DFT results

crystal; symmetry; system; functional; result
NiSO; R3m; sheet, 1 layer; HSE06; calculated VBM–CBM gap 1.28 eV
3R-MoS₂; -; ultrathin sheet, 4L; PBE+D3(BJ); cleavage energy 0.56 J/m2